formula & space group & method & volume [Å³ per atom] \\
\hline
tantalum nickel germanide TaNi$_{15}$Ge$_4$ & P4/mmm & r2SCAN & 11 \\